Calculated properties

LaBe₃N₃ (Pm3̄n) by r²SCAN => shear modulus 108 GPa, E-modulus 273 GPa
Lu₃Y₄Pd₄ (I4/mmm) by r²SCAN => shear modulus 33 GPa, E-modulus 86 GPa
Sc₃As₂ (Pnma) by r²SCAN => shear modulus 56 GPa, E-modulus 139 GPa
Cr₃Ir₂Au₂ (P2/m) by r²SCAN => shear modulus 76 GPa, E-modulus 199 GPa
KRh5P3 (P4/nmm) by r²SCAN => shear modulus 27 GPa, E-modulus 69 GPa
Pb₄Fe₃O₈Cl (P4/mbm) by r2SCAN+U => shear modulus 42 GPa, E-modulus 110 GPa
Ti₂Nb₃S₂ (I4/mmm) by r²SCAN => shear modulus 46 GPa, E-modulus 113 GPa
La₇BiO₁₂ (R3̄) by r2SCAN+rVV10 => shear modulus 41 GPa, E-modulus 110 GPa
La₃ScNi₄ (Pmm2) by r²SCAN => shear modulus 18 GPa, E-modulus 50 GPa
MgZrNi₃ZnSb₃ (Cm) by r2SCAN+rVV10 => shear modulus 57 GPa, E-modulus 147 GPa
Ca10Al3Ti4Ta3Si10O50 (P-1) by r²SCAN => shear modulus 75 GPa, E-modulus 189 GPa
ScNbSi (Pnma) by PBEsol => shear modulus 49 GPa, E-modulus 129 GPa